| Formula | Symmetry | System | Method | Electron affinity [eV] |
|---|---|---|---|---|
| SrAs2O6(10-10) | P-31m, trigonal | 2 O termination above As, from the bulk band edges | DFT-r2SCAN | 4.56 |
| Bi2Si2O7 | C2/m | (110) surface, ending in O over O and Bi, from the bulk band edges | DFT-HSE06 | 3.53 |
| TeSeO(10-1) | P21/m, monoclinic | Te termination above O, from the bulk band edges | DFT-HSE06 | 3.77 |
| CuMg2O3 | C2/m | (001) surface, ending in Mg over O, from the bulk band edges | DFT-HSE06 | 1.46 |
| tetragonal perovskite SrSnO3(110) | - | O termination above Sn2O2, from the bulk band edges | DFT-r2SCAN | 3.63 |
| Na2Ga2GeSe6 | Fdd2 | (100) surface, ending in Se over Ge, from the bulk band edges | r2SCAN+rVV10 | 4.27 |
| Ba2ZnO3 | C2/c | (010) surface, ending in half a plane of Zn4O2 over Ba2O3, from the bulk band edges | DFT-HSE06 | 0.48 |
| Sr2VN3 | C2/c | (021) surface, ending in Sr over N, Sr (out of SrN), N (out of SrN), V, N and SrN, from the bulk band edges | DFT-r2SCAN | 0.78 |
| Na2Cr2O7(001) | P-1, triclinic | Na termination above NaO, from the bulk band edges | DFT-HSE06 | 3.36 |
| alpha-B | R-3m | (10-11) surface, ending in B over B and 2 B, from the bulk band edges | DFT-r2SCAN | 3.34 |
| TlSn2Br5 | I4/mcm | (101) surface, ending in half a plane of Br over Br and Sn, from the bulk band edges | r2SCAN+rVV10 | 3.95 |
| monoclinic Cu2GeS3(010) | Cc, monoclinic | CuGeS2 termination above Cu2S2, from the bulk band edges | DFT-r2SCAN | 4.71 |
| Ag2MgFeF7(110) | Imma, orthorhombic | half a layer of F termination above F and F, from the bulk band edges | r2SCAN+U | 4.68 |
| Sc2S3(131) | C2/m, monoclinic | Sc2S3 termination above Sc2S3, from the bulk band edges | DFT-HSE06 | 4.15 |
| SrMn2As2(103) | I4/mmm, tetragonal | Mn termination above As, from the bulk band edges | DFT-r2SCAN | 3.18 |
| CsBiGeS4 | P21/c | (001) surface, ending in Cs over S, from the bulk band edges | r2SCAN+rVV10 | 1.88 |